Calculated properties

When ScTa2Sn4 [I4/mmm] is calculated with MS-PBEl, the density of states N(E) averaged over approximately EF ± 0.2 eV is 0.699 states/eV per atom.
We ran PBEsol on MgSc2SnO6 [R3] (remark: doubtful) and found that its hole eff. mass (directional harmonic avg.) is 5.242 m₀.
We ran HSE06+D3 on C14H8N2Se3 [Pca21] and found that its calculated Eg is 1.93 eV.
When CaPAsO6 [P312] is calculated with HSE06, the calculated Eg is 6.50 eV.
When Ba4ZrTaRu2O12 [R-3m] (-0.5% biaxial strain in the (0001) plane) is calculated with r²SCAN, the volume per atom is 14.2 Å^3/atom.
We ran SCAN on Sn2Ge2SSe3 [I4/mmm] and found that its volume per atom is 24.0 Å^3/atom.
When Rb2CdPbTe4 [P42/mcm] is calculated with PBEsol, the relative energy vs. I-42m ordering is 28.81 meV/atom.
When MgNa2SiSe4 [I-42m] (on the lattice of MgAg2SiSe4) is calculated with PBEsol (remark: doubtful), the elastic constant C44 is -111.4 GPa.